(001)-oriented polar orthorhombic Hf$_{0.5}$Zr$_{0.5}$O$_2$ (space group Pca2_1) between short-circuited boron-terminated ZrB$_2$(0001) electrodes, 8 cation layers thick, ordered alloy, AlB$_2$-type ZrB$_2$ strained to match the film, abrupt interfaces, single domain, polarization relative to cubic fluorite by LDA on r2SCAN+rVV10 geometries (remark: not checked against measurements) → out-of-plane electric field in the film (negative if it opposes the polarization) 2.0 MV/cm
W (110), bare, reaction [C5HF6O2]* + Mo(CO)6 → [C5HF6O2]Mo(CO)5* + CO at a full inhibitor layer of hexafluoroacetylacetone (enol) (bound by Hhfac → C5HO2F6* + ½ H2; 2.0 per nm²), supercell area 1.48 nm², p$_{gas}$ = 10 Pa by transition-state theory on optB88-vdW//r2SCAN+rVV10 (remark: not checked against measurements; from a constrained structure, not a true saddle; other bonds change too; the top may be a constrained point on the way into the layer; with estimated vibrations) → log10 of the net rate per site in s⁻¹, ignoring competing reactions (150 °C) -6.3, log10 of the net rate per site in s⁻¹, ignoring competing reactions (250 °C) -5.5, log10 of the net rate per site in s⁻¹, ignoring competing reactions (350 °C) -4.9
amorphous InGaZnO$_4$ generated with a cooling rate of 3 K/ps, O atom (neighbours Zn at 1.92 Å (which has 4 O), In at 2.06 Å (6 O), In at 2.16 Å (6 O); 2.36 Å from the defect) at interstitial H (charge 0; as H on metal; nearest metals Zn at 1.7 Å, Ga at 2.1 Å, Ga at 2.6 Å, In at 2.9 Å and In at 3.3 Å) by LAK on r2SCAN geometries (remark: a learned potential made the glass; the structure isn't a minimum in HSE06; this form is never the stable one in HSE06) → isotropic ¹⁷O hyperfine coupling -53.0 MHz, principal ¹⁷O hyperfine value (smallest in size) -27.0 MHz, principal ¹⁷O hyperfine value (middle in size) -28.0 MHz, principal ¹⁷O hyperfine value (largest in size) -104 MHz
gas-phase dissociation Mo(CO)4(NMe3) → Mo(CO)4 + NMe3 by r2SCAN-D4//ωB97X-D3(BJ) (remark: not checked against measurements) → bond dissociation energy at 0 K 1.43 eV
gas-phase dissociative ionization e⁻ + MgH(tBu) → Mg(tBu)⁺ + H + 2 e⁻ by PBE0-D3(BJ)//ωB97X-D3(BJ) (remark: not checked against measurements) → thermochemical threshold energy at 0 K 8.92 eV
O atom adsorbed on Mo(110) at an O precoverage of 11.4 nm⁻², surface cell area 1.75 nm² by rev-vdW-DF2 (remark: the layer rearranges into a lower form than its reference) → net Bader charge on the adsorbate -1.01 e, work function change on adsorption 0.09 eV, highest harmonic wavenumber of the adsorbate 542 cm-1
polar orthorhombic (Pca21) ZrO2 with La on 6.25% of the cation sites, compensating vacancies on 1.56% of the O sites and uncompensated vacancies on 1.56% of the O sites, stress-free, one quasi-random Zr30La2O62 cell, uniform polarization reversal with the polar and spacer layers swapping roles by DFT (PBEsol) (remark: the same calculation in r2SCAN+rVV10 missed its lab check; real films switch at far lower fields) → intrinsic coercive field from the path's steepest slope (forward) 7.6 MV/cm, intrinsic coercive field from the path's steepest slope (backward) 3.3 MV/cm
ferroelectric orthorhombic HfO$_2$, interstitial phosphorus diffusion, path: the lowest for long-range travel along one line, charge -1 by HSE06 hybrid DFT (remark: a rival form or path lies close; not checked against measurements) → migration volume (positive if pressure raises the barrier) -2.1 Å³, slope of the migration barrier with tensile biaxial strain in the (001) plane 118 meV/%, slope of the migration barrier with tensile strain under uniaxial stress along [100] 39 meV/%
GeSi3 in P-4m2, Na on Si's site, an ordered alloy, on the 2g site with 2 Si + 2 Ge neighbours at a mean 2.38 Å, in the growth that favours it most, with chemical potentials relative to the elements of -0.42 eV for Na and 0 eV for Si by r2SCAN with HSE06 band edges (remark: not converged with the cell's size; not checked against measurements) → formation energy with Fermi level at valence band top (charge +1) 3.62 eV, formation energy with Fermi level at valence band top (charge 0) 3.90 eV, formation energy with Fermi level at valence band top (charge -1) 4.83 eV, formation energy with Fermi level at valence band top (charge -2) 5.75 eV, formation energy with Fermi level in mid gap 3.90 eV
O-vacancy defect in a sandwich of Pt(111), amorphous HfO$_2$ and Pt(111), site in the amorphous HfO$_2$ film with 4 Hf bonds, 7.5 Å from the electrode's outermost plane at interface 1, 9.9×10¹³ cm⁻² by r2SCAN meta-GGA (remark: one site in one model; the defect moves or rebonds away from this site; includes another atom's leaving its site) → charge state at the electrode's Fermi level 2 e, number of Bader electrons that the electrode gains from the defect 0.82, shortest distance across the vacancy, Hf-Hf 3.20 Å
HfF$_4$ (amorphous), ligand transfer F* + Si(CH3)4 → CH3* + SiF(CH3)3, which hands CH3 to a top Hf atom (originally bonded to 6 F), 1.39 nm² surface cell by HSE06-D3(BJ)//r2SCAN+rVV10 (remark: r2SCAN+rVV10 missed its lab check on barriers; one site of one small amorphous model; the barrier may be largely the molecule's release from another site) → activation barrier (from the adsorbed state) 1.39 eV, transition-state energy (relative to the separated reactants) 0.85 eV, reverse barrier (from the adsorbed products) 1.15 eV, overall barrier (largest rise from any state to a later one, desorption included) 1.39 eV
gas-phase reaction SnF4(SMe2) → SnF4 + Me2S by PBE0-D3(BJ) → Sn-S distance to the leaving ligand in the reactant 2.619 Å, total Wiberg-Mayer bond order to the leaving ligand 0.47, relaxed force constant of the bond that breaks 79 N/m, Bader charge on the leaving ligand in the reactant 0.25 e, electronic dissociation energy to unrelaxed fragments 150 kJ/mol
3C-GaP, $\mathrm{Mo_{Ga}}$, charge state +1, 2 unpaired electrons, free-carrier scattering neglected, defect concentration 1 × 10²⁰ cm⁻³ by HSE06 (partly with r2SCAN force constants) + T-matrix and Boltzmann transport (remark: the same calculation in r2SCAN missed its lab check on dopants that give free carriers; the defect's scattering is probably a little low; leaves out scattering by the defect's spin or reorientation; from a small supercell, whose images affect the defect strongly) → mean phonon-defect scattering rate (0.5 THz) 0.0074 ns⁻¹, mean phonon-defect scattering rate (1 THz) 0.13 ns⁻¹, mean phonon-defect scattering rate (1.5 THz) 0.84 ns⁻¹, mean phonon-defect scattering rate (2 THz) 3.8 ns⁻¹, mean phonon-defect scattering rate (3 THz) 45 ns⁻¹
gaseous GaCl(NH2)⁺, singlet, cation of: amidochlorogallium by ωB97X-D3(BJ) → Hirshfeld charge on the Ga atom 0.92 e, Hirshfeld charge on the Cl atom 0.03 e, Hirshfeld charge on the amido ligand 0.05 e
Al in Fm-3m, randomly placed interstitial B atoms, 5.8 per 100 lattice sites by LDA on PBEsol geometries → density of states at the Fermi level 0.39 states/(eV atom)
cleavage of the Si–O bond in Si(CH$_3$)$_3$-OSi(OH)$_3$ (a model cluster for a silylated oxide or low-k dielectric) by aqueous H$_2$PO$_4$⁻, 3 additional explicit water molecules, 1 M etchant, direct pathway without adduct formation by ωB97M-V/C-PCM//B3LYP-D4 (remark: this method missed its lab check) → Gibbs energy barrier at 25 °C (largest rise from the reactants or any minimum reached first) 118.2 kJ/mol, log10 of the Eyring rate per bond in s⁻¹ (25 °C, 1 mol/L of etchant) -7.9
methyl-functionalized amorphous SiO$_2$ (model of SiOCH) with 2.8 Si-CH$_3$/nm² and 1.4 OH/nm², reaction O-H* + Ru(C6H6)(chd) → O-Ru(chd)(C6H6·H)* (Ru(C6H6)(chd) = (benzene)(1,3-cyclohexadiene)ruthenium), 1.45 nm² supercell by r2SCAN+rVV10 (remark: one patch of a glass that a learned potential made; the slab may have a lower form) → H-C distance at the transition state (a bond that the reaction forms) 1.37 Å, Ru-O distance at the transition state (a bond that the reaction forms) 2.17 Å, O-H distance at the transition state (a bond that the reaction breaks) 1.26 Å, lower bound on the transition state's imaginary frequency 1163 cm-1
the gas-phase dissociative ionization e⁻ + IrH(chd) → Ir(chd) + H⁺ + 2 e⁻, chd: 1,3-cyclohexadiene by r2SCAN-D4//ωB97X-D3(BJ) (remark: not checked against measurements) → thermochemical threshold energy at 0 K 17.33 eV
the gas-phase dissociative ionization e⁻ + EtPO3H2 → CH3CHP(O)(OH)2⁺ (rearranged) + H + 2 e⁻, parent molecule: ethylphosphonic acid by r2SCAN-D4//ωB97X-D3(BJ) (remark: not checked against measurements) → thermochemical threshold energy at 0 K 10.55 eV
gas-phase oxygen transfer MoCp2 + N2O → MoOCp2 + N2 by ωB97X-D3(BJ) → Hirshfeld charge on the Mo in the first reactant 0.36 e, N-O distance (reacting bond in the second reactant) 1.18 Å, N-O Mayer bond order (reacting bond in the second reactant) 1.74, Hirshfeld charge on the N at the reaction site in the second reactant 0.22 e
gas-phase reaction CHF$_2$Br⁻ (weakly bound complex) → CHF$_2$⁻ + Br by ωB97M-V//ωB97X-D3(BJ) (remark: not checked against measurements) → dissociation energy at 0 K 2.97 eV
H interstitial in an amorphous Al$_2$O$_3$ stack sandwiched between TiN(001) electrodes, with 5.2 more O atoms per nm², 8.4 Å from the outermost electrode plane at interface 1, in a-Al$_2$O$_3$, 8.6×10¹³ cm⁻² by r2SCAN meta-GGA (remark: one site in one model) → charge state at the electrode's Fermi level 1 e, number of Bader electrons that the electrode gains from the defect 0.37, Bader charge of the H atom 0.62 e, length of the H atom's shortest bond, to O 0.980 Å
NbAl3 in I4/mmm, cleavage on the (110) plane, D022 structure, cut between atomic planes 1.35 Å apart, with Al outermost on one side and Nb and Al on the other by r2SCAN+rVV10 on r2SCAN geometries (remark: not checked against measurements; r2SCAN probably overstates the clean faces' magnetism) → relaxed work of separation (both faces together, in the 1×1 cell) 4.32 J/m², rigid work of separation (both faces together, unrelaxed) 4.92 J/m², peak traction (in rigid separation, estimated at r2SCAN's peak opening) 32.7 GPa
[Cu(C$_3$H$_4$N$_2$)(H$_2$O)$_4$]2+ in water, square pyramidal, doublet, ligand bound by 1 ring N, protonated at ring N; ligand, in any protonation state: imidazole by ωB97M-V/SMD//B3LYP-D4 with no outer waters → intrinsic atomic orbital charge on Cu 1.45 e, intrinsic atomic orbital charge on the imidazole ligand 0.19 e, mean intrinsic atomic orbital charge per water ligand 0.09 e, intrinsic atomic orbital charge on the most positive H 0.444 e, spin population on Cu 0.76